## hexagonal CrSn2 (#180), (0001) biaxial strain, ε = -0.75%
DFT (r2SCAN) results
density of states within about 0.2 eV of the Fermi level: 0.573 states/eV per atom
spin polarisation near the Fermi level: -7.22 %
largest spin moment on one atom: 3.914 μB

## rhombohedral Rb2K2HgP2 (#166)
BEEF-vdW results
remark: without LO-TO splitting
highest zone-center phonon frequency: 296 cm⁻¹

## orthorhombic SrN6 (#70)
DFT (r2SCAN) results
volume: 15 Å³ per atom

## Sr2Ca2SbBiSe (I4mm)
DFT (r2SCAN) results
formation energy: -1.4 eV per atom

## trigonal Ni2PdSn2 (#156), (0001) biaxial strain, ε = +0.5%
DFT (PBEsol) results
density of states within about 0.2 eV of the Fermi level: 0.449 states/eV per atom
energy relative to the unstrained cell: 0.707 meV/atom
mean in-plane stress, positive in tension: 1.521 GPa

## YHfZr6Cu4 (I4mm)
DFT (r2SCAN) results
density: 7.500 g/cm³
mean distance to the nearest neighbour: 2.859 Å
lattice constant a: 4.575 Å
lattice constant c: 22.61 Å
mean distance from the Hf site to its 13 nearest neighbours: 3.154 Å

## Sr5Bi2OTe (P4/mmm)
DFT (PBEsol) results
hole mass (harmonic mean over directions): 0.157 m_e

## Co3Ni3Al5Ge (Cmm2)
DFT (r2SCAN) results
density of states within about 0.4 eV of the Fermi level: 0.325 states/eV per atom
spin polarisation near the Fermi level: 11.56 %
largest spin moment on one atom: 0.877 μB